Calculated properties

Fe$_{3}$Ga$_{2}$(10$\bar{1}$1) surface (R$\bar{3}$m, rhombohedral), 4.2 Å film
functional: DFT (r2SCAN)
N(E) within ~0.2 eV of E$_{F}$: 0.537 states/eV per atom
highest spin magnetic moment among all atomic sites: 3.020 μB

IrSnY(001) surface (Pnma, orthorhombic), 15.9 Å film
functional: hybrid DFT (HSE06)
N(E) within ~0.2 eV of E$_{F}$: 0.459 states/eV per atom

Al$_{4}$Cu(11$\bar{2}$0) surface (R$\bar{3}$m, rhombohedral), 11.2 Å film
functional: r²SCAN+D3(BJ)
N(E) within ~0.2 eV of E$_{F}$: 0.376 states/eV per atom

C$_{2}$NbSc(11$\bar{2}$0) surface (P6$_{3}$/mmc, hexagonal), 6.4 Å film
functional: DFT-PBEsol
N(E) within ~0.2 eV of E$_{F}$: 0.385 states/eV per atom

NbSbSi(101) surface (P4/nmm, tetragonal), 9.9 Å film
functional: DFT (r2SCAN)
N(E) within ~0.2 eV of E$_{F}$: 0.660 states/eV per atom

D022 VPd3 (I4/mmm), (100) surface, 3.8 Å film
functional: v2-sregTM
remark: not the ground state
N(E) within ~0.2 eV of E$_{F}$: 1.149 states/eV per atom
spin polarisation near the Fermi level: 31.55 %
highest spin magnetic moment among all atomic sites: 1.400 μB

Mn$_{3}$Rh, (111) film, about 8 Å thick
functional: DFT (r2SCAN)
N(E) within ~0.2 eV of E$_{F}$: 1.288 states/eV per atom

CeSbTe, (001) film, about 9 Å thick, with S for the outermost Te
functional: optPBE-vdW
N(E) within ~0.2 eV of E$_{F}$: 2.185 states/eV per atom
spin polarisation near the Fermi level: 90.40 %
highest spin magnetic moment among all atomic sites: 0.901 μB

Ag$_{4}$AlZn$_{5}$ (P4/mmm, tetragonal)
functional: r²SCAN+SOC
N(E) within ~0.2 eV of E$_{F}$: 0.261 states/eV per atom

CGa$_{2}$Ta$_{4}$, (100) film, about 7 Å thick (on the ordered crystal's own axes), with Ti for the outermost Ta
functional: rMS-RPBEl
N(E) within ~0.2 eV of E$_{F}$: 0.683 states/eV per atom

ScHfIr2 (P4/mmm), (110) surface, 8.8 Å film
functional: TM
remark: doubtful
N(E) within ~0.2 eV of E$_{F}$: 0.629 states/eV per atom

LaZn2In (Pmma), (001) surface, 7.7 Å film
functional: DFT (r2SCAN)
remark: doubtful
N(E) within ~0.2 eV of E$_{F}$: 0.685 states/eV per atom

AlCCr$_{2}$(11$\bar{2}$0) surface (R$\bar{3}$m, rhombohedral), 7.0 Å film
functional: hybrid DFT (HSE06)
N(E) within ~0.2 eV of E$_{F}$: 0.188 states/eV per atom
spin polarisation near the Fermi level: -6.12 %
highest spin magnetic moment among all atomic sites: 2.933 μB

MgPt$_{2}$Ta (P4/mmm, tetragonal)
functional: r²SCAN+SOC
N(E) within ~0.2 eV of E$_{F}$: 0.364 states/eV per atom
Fermi-surface average of v$_{F}$: 6.338 10⁵ m/s

PdTa$_{5}$(010) surface (Cmmm, orthorhombic), 20.2 Å film
functional: optB88-vdW
N(E) within ~0.2 eV of E$_{F}$: 0.998 states/eV per atom

Ag5F6 (C2/m), (010) surface, 9.7 Å film
functional: DFT-PBEsol
N(E) within ~0.2 eV of E$_{F}$: 0.549 states/eV per atom